With LAK on r2SCAN geometries, we obtain for an O atom (bonded to 2 In and 1 Ga; 3.36 Å from the defect) at an O vacancy holding two H (charge +2; as one H on metal and a hydroxyl; the missing O was bonded to 1 In, 1 Ga and 1 Zn; nearest metals Ga at 1.8 Å, In at 2.4 Å, Zn at 2.5 Å, Zn at 3.0 Å and Ga at 3.6 Å) in amorphous InGaZnO4 (remark: such values missed their lab check; a learned potential made the glass) a quadrupole coupling C_Q of ¹⁷O of 5.94 MHz.